Computed values

rev-vdW-DF2 predicts that cyclo[CH2CH2CH2CH2CHCH]* → cyclo[CH2CH2CH2CHCHCH]* + H* on Ru(10-11) has a stretched C-H bond length in the TS geometry (bond breaking) of 1.45 Å, a magnitude of the TS imaginary frequency with the slab atoms held fixed of 732 cm-1, a Bader charge on the adsorbate in the transition state (net) of -0.24 e and a ZPE(TS) − ZPE(reactant state) of -0.11 eV.